When lithium indium oxide (LiInO₂) in R3̄m is calculated with r²SCAN, on the structure from r²SCAN+rVV10, the high-frequency dielectric constant calculated with r2SCAN is 3.79.